Simulation summary

formula	space group	system	measured	theory	result
Ge2S3Se	-	2D slab	-	PBEsol	mean distance to the nearest neighbour 2.423 Å; height between the outermost atoms 2.925 Å; lattice constant a 3.443 Å; lattice constant b 5.949 Å; mean distance from the Ge site to its 6 nearest neighbours 2.440 Å
gallium(II) selenide	No. 194	in the GaTe lattice	unstrained GaSe (phase not stated): smallest direct gap = 2.11 eV (77 K, at zone centre, electroreflectance)	HSE06	calculated smallest direct gap 0.642 eV